Computed values

When the (11-20) facet of Zn3MgO4 (R3m) (8.1 Å thick layer) is calculated with DFT (PBE) (remark: doubtful: it includes the strain energy of another functional's geometry), the surface formation energy is 1.0 J/m2.

We ran DFT (PBEsol) on a sheet of C4AsP3Te2 and found that its N(E) within ~0.4 eV of EF is 0.226 states/eV per atom and its mixing enthalpy ΔH_mix with respect to C2As2Te and C2P2Te in the same 2D structure is -0.013 meV per atom.

We ran DFT-LDA on a neutral tellurium self-interstitial in LaSbTe (P4/nmm) (24-atom cell, chemical potentials of the pure elements) (remark: doubtful: it includes the strain energy of another functional's geometry) and found that its E_form is 3.2 eV.

When Co2FeMn (Immm) is calculated with DFT (PBE) (remark: doubtful), the N(E) within ~0.2 eV of EF is 0.880 states/eV per atom.